PBE0-D3(BJ)/SMD//B3LYP-D4 predicts that aqueous-phase scission of the zirconium–oxygen bond in Zr(OH)3-OZr(OH)3 (a molecular model for ZrO2) by the F⁻ ion (+1 explicit H₂O, etchant 1 mol/L, metal coordinates the incoming group first) (remark: this method missed its lab check; the change with temperature is unreliable; the metal has fewer neighbors than in many solids, so may react far more easily than its film; the metal may hold too few waters; with so few waters the barrier may be far off; ωB97M-V's barriers on metals are below measured ones; forms with a further bridge, which can be much lower, were left out) has a log₁₀(k_TST/s⁻¹) per bond (80 °C, [etchant] = 1 M) of 3.9.
PBE0-D3(BJ)/SMD//B3LYP-D4 gives Si nitride Si-N scission by H3PO4 (SiF3-NHSi(OH)3 cluster, aqueous phase) (associative pathway, 3 additional explicit waters, etchant concentration 1 mol/L) (remark: this method missed its lab check; the change with temperature is unreliable; another path, with a much lower barrier, may be taken instead; ωB97M-V's Si-N barriers are far below those from measured etch rates) a log₁₀(k_TST/s⁻¹) per bond (80 °C, [etchant] = 1 M) of 7.5 and a log₁₀(k_TST/s⁻¹) per bond (160 °C, [etchant] = 1 M) of 6.3.
ωB97M-V/C-PCM//B3LYP-D4 predicts that the aqueous GeF3-OSiH3 + HCl reaction (Ge–O cleavage, SiGe oxide cluster model) (3 more waters included explicitly, 1 mol dm⁻³ etchant with its components already associated, proceeds associatively) (remark: this method missed its lab check; the change with temperature is unreliable) has a lg(k/s⁻¹) per bond from Eyring theory at 80 °C and c(preassociated etchant) = 1 mol/L of 6.4.
ωB97M-V/C-PCM//B3LYP-D4 gives Ge–Ge bond rupture on OH⁻ attack in aqueous medium (germanium represented by the cluster GeH2(GeH3)–GeH3) (1 extra explicit H2O, 1 M etchant, direct path, no adduct) (remark: this method missed its lab check; the change with temperature is unreliable; with so few waters the barrier may be far off; ωB97M-V's barriers for Ge and SiGe are far above those from measured etch rates) a log₁₀(k_TST/s⁻¹) per bond (80 °C, [etchant] = 1 M) of 0.9.
ωB97M-V/C-PCM//B3LYP-D4 gives Si-H bond oxidation by Br2 in water, with the Si(OSiH3)3-H cluster representing silicon's native oxide (3 additional explicit water molecules, 1 M etchant, single-step oxidation) (remark: this method missed its lab check; the change with temperature is unreliable) a log₁₀(k_TST/s⁻¹) per bond (80 °C, [etchant] = 1 M) of 1.3.
r2SCAN-D4/SMD//B3LYP-D4 gives the aqueous cleavage of the Ge-O bond of Ge(OH)3-OSiH3 (a cluster model of SiGe's oxide) by H3PO4 (6 further explicit waters, etchant at 1 mol/L, associative path) (remark: this method missed its lab check; the change with temperature is unreliable) a log₁₀(k_TST/s⁻¹) per bond (80 °C, [etchant] = 1 M) of 4.5 and a log₁₀(k_TST/s⁻¹) per bond (160 °C, [etchant] = 1 M) of 3.9.
ωB97M-V/C-PCM//B3LYP-D4 gives the rupture of the Si–H bond in SiF3-H by hydrolysis in aqueous medium with NH3 as promoter (associative pathway, 3 additional explicit waters, etchant concentration 1 mol/L) (remark: this method missed its lab check; the change with temperature is unreliable) a log₁₀(k_TST/s⁻¹) per bond (80 °C, [etchant] = 1 M) of -1.4.
PBE0-D3(BJ)/SMD//B3LYP-D4 gives the aqueous cleavage of the Ge-Ge bond of GeH2-Ge on an edge of a ten-atom cage cut from germanium and capped with H, as on a (100) face (a cluster model of germanium) by water (in neat water with 3 additional explicit waters, direct route without adduct formation) (remark: this method missed its lab check; the change with temperature is unreliable; rough, as its top isn't a saddle; ωB97M-V's barriers for Ge and SiGe are far above those from measured etch rates) a common logarithm of the transition-state theory (TST) rate per bond per second in pure water at 80 °C of -12.8 and a common logarithm of the transition-state theory (TST) rate per bond per second in pure water at 160 °C of -9.5.
ωB97M-V/C-PCM//B3LYP-D4 predicts that the aqueous reaction Si(NH2)2(OH)-NH2 + HF + H3PO4 (Si–N cleavage, silicon nitride cluster model) (3 more waters included explicitly, 1 mol dm⁻³ etchant with its components already associated, proceeds associatively) (remark: this method missed its lab check; the change with temperature is unreliable; ωB97M-V's Si-N barriers are far below those from measured etch rates) has a lg(k/s⁻¹) per bond from Eyring theory at 80 °C and c(preassociated etchant) = 1 mol/L of 4.5 and a lg(k/s⁻¹) per bond from Eyring theory at 160 °C and c(preassociated etchant) = 1 mol/L of 6.2.
LC-ωPBE-D3(BJ)/SMD//B3LYP-D4 predicts that the aqueous oxidation of the Ge-Ge bond of GeH3-GeH3 (a cluster model of germanium) by peracetic acid (3 additional explicit water molecules, 1 M etchant, single-step oxidation) (remark: this method missed its lab check; B3LYP-D4 and ωB97M-V disagree, so the saddle may be misplaced; ωB97M-V's barriers for Ge and SiGe are far above those from measured etch rates) has a log₁₀(k_TST/s⁻¹) per bond (25 °C, [etchant] = 1 M) of -18.8.
LC-ωPBE-D3(BJ)/SMD//B3LYP-D4 predicts that the aqueous cleavage of the Si-H bond of SiH(NH2)2-H (a cluster model of hydrogen-rich nitride or polysilazane) by F⁻ (3 further explicit waters, etchant at 1 mol/L, associative path) (remark: this method missed its lab check; the change with temperature is unreliable) has a log₁₀(k_TST/s⁻¹) per bond (80 °C, [etchant] = 1 M) of -1.6.
r2SCAN-D4/SMD//B3LYP-D4 predicts that the aqueous cleavage of the Si-Ge bond of Si(GeH3)(SiH3)(OH)-GeH3 (a cluster model of SiGe) by OH⁻ (3 further explicit waters, etchant at 1 mol/L, associative path) (remark: this method missed its lab check; the change with temperature is unreliable; ωB97M-V's barriers for Ge and SiGe are far above those from measured etch rates) has a log₁₀(k_TST/s⁻¹) per bond (80 °C, [etchant] = 1 M) of 3.6.
LC-ωPBE-D3(BJ)/SMD//B3LYP-D4 gives the aqueous oxidation of the Si-Si bond of SiF2-Si on an edge of a ten-atom cage cut from silicon and capped with H, as on a (100) face (a cluster model of silicon) by peracetic acid with HF (3 further explicit waters, etchant at 1 mol/L, its parts already together, multistep oxidation) (remark: this method missed its lab check; the change with temperature is unreliable) a lg(k/s⁻¹) per bond from Eyring theory at 80 °C and c(preassociated etchant) = 1 mol/L of 0.4.
PBE0-D3(BJ)/SMD//B3LYP-D4 gives the aqueous cleavage of the Si-Ge bond of SiH2-Ge on an edge of a ten-atom cage cut from silicon and capped with H, as on a (100) face, with Si elsewhere (a cluster model of SiGe) by OH⁻ (with 3 extra water molecules treated explicitly, 1 mol L⁻¹ etchant, direct pathway involving no adduct) (remark: this method missed its lab check; the change with temperature is unreliable; ωB97M-V's barriers for Ge and SiGe are far above those from measured etch rates) a log₁₀(k_TST/s⁻¹) per bond (80 °C, [etchant] = 1 M) of 3.6.
ωB97M-V/C-PCM//B3LYP-D4 predicts that aqueous-phase oxidation of SiH2(OH)-H at the Si-H bond by the HO2⁻ anion (3 additional explicit water molecules, 1 M etchant, stepwise oxidation) (remark: this method missed its lab check; the change with temperature is unreliable) has a log₁₀(k_TST/s⁻¹) per bond (80 °C, [etchant] = 1 M) of 3.6.
ωB97M-V/C-PCM//B3LYP-D4 gives the aqueous oxidation of the Ge-Ge bond of GeH(OH)2-GeH3 (a cluster model of germanium) by H2O2 with F⁻ (3 further explicit waters, etchant at 1 mol/L, its parts already together, multistep oxidation) (remark: this method missed its lab check; the change with temperature is unreliable; ωB97M-V's barriers for Ge and SiGe are far above those from measured etch rates) a lg(k/s⁻¹) per bond from Eyring theory at 80 °C and c(preassociated etchant) = 1 mol/L of -5.4.
r2SCAN-D4/SMD//B3LYP-D4 gives acid hydrolysis of the In–P bond in the InP cluster model In(OH)2(H2O)-PH2 by aqueous H3O⁺ (etchant 1 mol dm⁻³, 1 additional explicit solvent water, hydrolytic cleavage) (remark: this method missed its lab check; the change with temperature is unreliable; the metal has fewer neighbors than in many solids, so may react far more easily than its film; the metal may hold too few waters; with so few waters the barrier may be far off; ωB97M-V's barriers on metals are below measured ones) a log₁₀(k_TST/s⁻¹) per bond (80 °C, [etchant] = 1 M) of -1.0 and a log₁₀(k_TST/s⁻¹) per bond (160 °C, [etchant] = 1 M) of 1.1.
r2SCAN-D4/SMD//B3LYP-D4 gives the aqueous reaction of H3PO4 with Ti(OH)3-NHTi(OH)3 (a model cluster for the oxidised surface of titanium nitride) that breaks the Ti–N bond (extra explicit waters: 3, etchant: 1 M, path: new group binds to the metal first) (remark: this method missed its lab check; the change with temperature is unreliable; rough, as its top isn't a saddle; the metal has fewer neighbors than in many solids, so may react far more easily than its film; the metal may hold too few waters; ωB97M-V's barriers on metals are below measured ones; forms with a further bridge, which can be much lower, were left out) a log₁₀(k_TST/s⁻¹) per bond (80 °C, [etchant] = 1 M) of 5.7 and a log₁₀(k_TST/s⁻¹) per bond (160 °C, [etchant] = 1 M) of 7.0.
PBE0-D3(BJ)/SMD//B3LYP-D4 predicts that Si nitride Si-N scission by H3PO4 (Si(NH2)2F-NHSiH3 cluster, aqueous phase) (associative pathway, 6 additional explicit waters, etchant concentration 1 mol/L) (remark: this method missed its lab check; the change with temperature is unreliable; probably overstates the barrier, as another protonated group would leave first; ωB97M-V's Si-N barriers are far below those from measured etch rates) has a log₁₀(k_TST/s⁻¹) per bond (160 °C, [etchant] = 1 M) of 8.3.
LC-ωPBE-D3(BJ)/SMD//B3LYP-D4 gives the aqueous cleavage of the Si-N bond of SiCl(OH)2-NHSiH3 (a cluster model of nitride with leftover Cl) by water (helped by NH3) (associative pathway, 3 additional explicit waters, etchant concentration 1 mol/L) (remark: this method missed its lab check; the change with temperature is unreliable; ωB97M-V's Si-N barriers are far below those from measured etch rates) a log₁₀(k_TST/s⁻¹) per bond (80 °C, [etchant] = 1 M) of 2.0.
LC-ωPBE-D3(BJ)/SMD//B3LYP-D4 predicts that the cleavage of the Si-N bond in Si(NHSiH3)(NH2)2-NH2 (Si3N4 cluster model) by aqueous F⁻ in the presence of NH4⁺ (3 more waters included explicitly, 1 mol dm⁻³ etchant with its components already associated, proceeds associatively) (remark: this method missed its lab check; the change with temperature is unreliable; ωB97M-V's Si-N barriers are far below those from measured etch rates) has a lg(k/s⁻¹) per bond from Eyring theory at 80 °C and c(preassociated etchant) = 1 mol/L of 5.4.
PBE0-D3(BJ)/SMD//B3LYP-D4 gives the aqueous cleavage of the Si-N bond of Si(OSiH3)3-NHSiH3 (a cluster model of silicon oxynitride) by F⁻ with NH4⁺ (3 further explicit waters, etchant at 1 mol/L, its parts already together, associative path) (remark: this method missed its lab check; the change with temperature is unreliable; ωB97M-V's Si-N barriers are far below those from measured etch rates) a lg(k/s⁻¹) per bond from Eyring theory at 80 °C and c(preassociated etchant) = 1 mol/L of 3.2.
PBE0-D3(BJ)/SMD//B3LYP-D4 predicts that the aqueous reaction Si(OH)3-NH2 + H3PO4 + H3O⁺ (Si–N cleavage, silicon nitride cluster model) (3 more waters included explicitly, 1 mol dm⁻³ etchant with its components already associated, proceeds associatively) (remark: this method missed its lab check; the change with temperature is unreliable; ωB97M-V's Si-N barriers are far below those from measured etch rates) has a lg(k/s⁻¹) per bond from Eyring theory at 160 °C and c(preassociated etchant) = 1 mol/L of 9.8.
ωB97M-V/C-PCM//B3LYP-D4 gives the aqueous cleavage of the Si-N bond of Si(NHSiH3)(NH2)2-NH2 (a cluster model of silicon nitride) by HF2⁻ with NH4⁺ (3 further explicit waters, etchant at 1 mol/L, its parts already together, associative path) (remark: this method missed its lab check; the change with temperature is unreliable; ωB97M-V's Si-N barriers are far below those from measured etch rates) a lg(k/s⁻¹) per bond from Eyring theory at 80 °C and c(preassociated etchant) = 1 mol/L of 5.4.